MS-PBEl run on CdSnSe (space group P3m1, #156) finished: formation enthalpy = -0.15 eV per atom
DFT (PBEsol) run on LaCu4Pd (space group F-43m, #216) finished: formation enthalpy = -0.26 eV per atom
r2SCAN meta-GGA run on LiTlS (space group P3m1, #156) finished: formation enthalpy = -0.89 eV per atom
PET-MAD-S 1.6 (machine-learned potential) run on LuHfZr2N (space group P4/mmm, #123) finished: formation enthalpy = -0.74 eV per atom
PET-OMat-S (machine-learned potential) run on Ag2CdSnS2Se2 (space group Fmm2, #42) finished: formation enthalpy = -0.35 eV per atom
RPA@r²SCAN run on Ti2MoAu (space group Fm-3m, #225) finished: formation enthalpy = -0.24 eV per atom
OFR2 run on Ga3Al2P2Bi3 (space group R3m, #160) (remark: doubtful: it includes the strain energy of another functional's geometry) finished: formation enthalpy = -0.10 eV per atom
BLYP run on Sr2ScIn3O8 (space group Cm, #8) (remark: doubtful: it includes the strain energy of another functional's geometry) finished: formation enthalpy = -2.33 eV per atom
DFT (PBEsol) run on Fe2BiSbO8 (space group Immm, #71) (remark: not the ground state; doubtful) finished: formation enthalpy = -1.18 eV per atom
DFT-LDA run on MoAgCu2 (space group Pmm2, #25) finished: formation enthalpy = 0.40 eV per atom
DFT (PBEsol) run on Zr2TaIn (space group P4/mmm, #123) finished: formation enthalpy = -0.16 eV per atom
optB88-vdW run on Ga2Al2P3Sb (space group R3m, #160) (remark: doubtful: it includes the strain energy of another functional's geometry) finished: formation enthalpy = -0.41 eV per atom
HSE06 hybrid DFT run on SrAgIn (space group Imm2) (remark: doubtful: it includes the strain energy of another functional's geometry) finished: formation enthalpy = -0.41 eV per atom
PET-MAD-S 1.6 (machine-learned potential) run on SrMg2AsP (space group P-3m1), 2 + 2 superlattice finished: formation enthalpy = -1.16 eV per atom
r2SCAN meta-GGA run on YRuZnSi2 (space group I-4m2, #119) finished: formation enthalpy = -0.66 eV per atom
TM run on Hf2PdAu (space group Fm-3m, #225) finished: formation enthalpy = -0.46 eV per atom